Calculated properties

ordered MoBr1.5Cl1.5 (Amm2) was studied in r2SCAN+U+rVV10, where its net magnetic moment μ equals 0.0 μB per atom.

Within DFT (r2SCAN), Cu2PdO3 (Ama2) is found to have a net magnetic moment μ of 0.0 μB per atom.